Within DFT-LDA, VI3 (space group C2/m) is found to have a max. atomic spin moment m_s of 1.938 Bohr magnetons. Within r²SCAN, the rubidium potassium magnesium phosphide Rb2K2MgP2 (space group R-3m) is found to have an atomic volume of 38.9 Å3/atom. Cu3CS4 (space group I-42m) was studied in r2SCAN+D3(BJ)-ATM (remark: doubtful: the average over energy may be far from the value at the Fermi level itself, and can even change the other way), where its density of states N(E) averaged over approximately E_F ± 0.2 eV equals 0.621 states/eV per atom. the Ni-Au-Ag-Sn compound Ni2AuAgSn4 (space group P2/m) was studied in r²SCAN, where its cell parameter a equals 5.376 Å, its unit-cell parameter b equals 4.101 Å, its lattice parameter c equals 7.124 Å, its theoretical density equals 9.483 g/cm3, its average distance from each atom to its closest neighbor equals 2.633 Å and its β (conventional cell) equals 90.03 degrees. Within r2SCAN+rVV10, C5H6N2O5 (space group P-1) ((001)-plane biaxial strain: +2.4%) (remark: doubtful) is found to have a conduction-band effective mass of 5.87 m_0. fluorotribromomethane (space group Pnma) was studied in vdW-DF-cx (remark: doubtful), where its conduction-band effective mass equals 1.38 m_0. Within revTPSS, the sodium copper nitride Na5CuN2 (space group I4/mmm) (+0.5% strain applied along the [001] axis) is found to have a density of states N(E) averaged over approximately E_F ± 0.2 eV of 0.431 states/eV per atom. Within GGA-PBEsol, the Mn-Pd-Co-Pt compound MnPd3Co3Pt (space group P4mm) is found to have a magnetic moment per atom of 1.26 μB per atom. the Au-Pd-In compound Au2PdIn (space group I4/mmm) was studied in r²SCAN, where its density of states N(E) averaged over approximately E_F ± 0.2 eV equals 0.339 states/eV per atom and its average Fermi velocity equals 10.87 10⁵ m/s. Within MEAM (force field), the Fe-Mn compound Fe7Mn3 (space group P3m1) (applied [0001]–[11-20] shear of +6.75%) is found to have a strain energy of 5.592 meV/atom and a shear component of the stress tensor of 2.130 GPa. Within r²SCAN, cubic potassium metaniobate (8 GPa) is found to have a calculated E_gap of 2.04 eV. Within DFT-LDA, CaPtO3 (space group Cmcm) (+0.75% shear strain between [100] and [010]) (remark: doubtful) is found to have a harmonic mean of the directional hole effective masses of 1.942 m_0. CrHfCN (space group P21/c) was studied in GGA-PBEsol (remark: doubtful: it relaxed to a cell whose proportions differ from the given one's by over 8%), where its ΔH_f equals -0.76 eV per atom. the Cr-Ni-Au compound Cr2NiAu (space group P4/mmm) was studied in PBEsol+DMFT (remark: doubtful: the run may have ended in a false, metastable or unconverged electronic or spin state), where its largest persistent d-electron local moment in the paramagnet equals 2.892 Bohr magnetons and its largest instantaneous d-shell magnetic moment equals 3.338 Bohr magnetons. ordered CrTa0.5Nb0.5C2 (space group Imma) (Imma ordering, 62% unlike pairs) was studied in r²SCAN (remark: not the ground state), where its theoretical density equals 8.579 g/cm3, its average distance from each atom to its closest neighbor equals 2.162 Å, its cell parameter a equals 6.200 Å, its unit-cell parameter b equals 8.723 Å and its lattice parameter c equals 6.097 Å. Within r2SCAN+D3(BJ), the titanium platinum telluride TiPtTe4 (space group P2/m) (1.5 GPa) is found to have an atomic volume of 25.8 Å3/atom. the nickel boride Ni3B2 (space group Imma) was studied in GGA-PBEsol, where its ΔH_f equals -0.03 eV per atom. Sr3NiN3 (space group Cmcm) was studied in r²SCAN, where its theoretical density equals 4.877 g/cm3, its average distance from each atom to its closest neighbor equals 2.112 Å, its cell parameter a equals 8.819 Å, its unit-cell parameter b equals 10.43 Å, its lattice parameter c equals 5.383 Å and its average Ni-site bond length (3 nearest neighbors) equals 1.823 Å. Within r²SCAN, the Mg-Ti-Rh compound Mg3TiRh4 (space group P4/mmm) (+3.6% strain applied along the [001] axis) is found to have a mean transverse strain ε_trans of -1.022 %. Within r²SCAN, the strontium rhodium cobalt silicide Sr2RhCoSi2 (space group P-4m2) ((001)-plane biaxial strain: +2.4%) is found to have an ε_zz (z normal to the (001) plane) of -2.692 %. the rubidium cadmium arsenide Rb4CdAs2 (space group R-3m) was studied in PET-OMAD-S+D3(BJ) (machine-learned potential), where its wavenumber of the lowest-lying optical phonon at the Brillouin zone centre (negative if imaginary) equals 34.70 1/cm. Within GGA-PBEsol, Bi2VAsO8 (space group I-4) (in the Y2VAsO8 lattice) is found to have a calculated E_gap of 2.09 eV. the hafnium niobium zirconium sulfide HfNbZrS6 (space group R3) was studied in r2SCAN+rVV10, where its wavenumber of the lowest-lying optical phonon at the Brillouin zone centre (negative if imaginary) equals 69.61 1/cm. TaMnGaC (space group P-6m2) was studied in r²SCAN, where its calculated E_gap equals 0.00 eV.